DFT results

## gaseous GaCl3(NH3), name: amminetrichlorogallium
ωB97M-V without VV10//ωB97X-D3(BJ) results
remark: not checked against measurements
average static electronic dipole polarizability: 12.0 Å3

## gaseous Mg(OH)2, name: dihydroxomagnesium
ωB97M-V without VV10//ωB97X-D3(BJ) results
remark: not checked against measurements
average static electronic dipole polarizability: 4.35 Å3

## gaseous ZrCpCl, name: chloro(cyclopentadienyl)zirconium
ωB97M-V without VV10//ωB97X-D3(BJ) results
remark: not checked against measurements
average static electronic dipole polarizability: 17.8 Å3

## gaseous BMe2(OEt), name: ethoxydimethylborane
ωB97M-V without VV10//ωB97X-D3(BJ) results
remark: not checked against measurements
average static electronic dipole polarizability: 10.5 Å3

## gaseous Ni(CO)3(OH2), name: aquatricarbonylnickel
ωB97M-V without VV10//ωB97X-D3(BJ) results
remark: not checked against measurements
average static electronic dipole polarizability: 12.2 Å3

## gaseous MoCl(OH), name: chloro(hydroxo)molybdenum
ωB97M-V without VV10//ωB97X-D3(BJ) results
remark: not checked against measurements
average static electronic dipole polarizability: 9.54 Å3

## gaseous Ni(CO)3(NMe3), name: tricarbonyl(trimethylamine)nickel
ωB97M-V without VV10//ωB97X-D3(BJ) results
remark: not checked against measurements
average static electronic dipole polarizability: 17.9 Å3

## gaseous ZnCl2(NCMe), name: (acetonitrile)dichlorozinc
ωB97M-V without VV10//ωB97X-D3(BJ) results
remark: not checked against measurements
average static electronic dipole polarizability: 12.3 Å3

## gaseous Mo(NtBu)(OH)2, name: (tert-butylimido)dihydroxomolybdenum
ωB97M-V without VV10//ωB97X-D3(BJ) results
remark: not checked against measurements; a ground state's spin is unsure
average static electronic dipole polarizability: 17.0 Å3

## gaseous TiCp2Cl2, name: dichlorobis(cyclopentadienyl)titanium
ωB97M-V without VV10//ωB97X-D3(BJ) results
remark: not checked against measurements
average static electronic dipole polarizability: 24.6 Å3

## gaseous CuCp, name: (cyclopentadienyl)copper
ωB97M-V without VV10//ωB97X-D3(BJ) results
remark: not checked against measurements
average static electronic dipole polarizability: 11.3 Å3

## gaseous Mn(EtCp), name: (ethylcyclopentadienyl)manganese
ωB97M-V without VV10//ωB97X-D3(BJ) results
remark: not checked against measurements
average static electronic dipole polarizability: 18.3 Å3

## gaseous SiMe(OMe)2, name: dimethoxo(methyl)silicon
ωB97M-V without VV10//ωB97X-D3(BJ) results
remark: not checked against measurements
average static electronic dipole polarizability: 11.7 Å3

## gaseous CF2Cl, name: chlorodifluoromethyl radical
ωB97M-V without VV10//ωB97X-D3(BJ) results
remark: not checked against measurements
average static electronic dipole polarizability: 4.59 Å3

## gaseous Te(tBu)2, name: bis(tert-butyl)tellurium
ωB97M-V without VV10//ωB97X-D3(BJ) results
remark: not checked against measurements
average static electronic dipole polarizability: 21.6 Å3

## gaseous PtBr3, name: platinum tribromide
ωB97M-V without VV10//ωB97X-D3(BJ) results
remark: not checked against measurements
average static electronic dipole polarizability: 18.2 Å3